DFT results

BaCaIn2Al2Te8 (space group No. 89), under biaxial strain of -2% in the (001) plane; r²SCAN; volume 34.8 Å³ per atom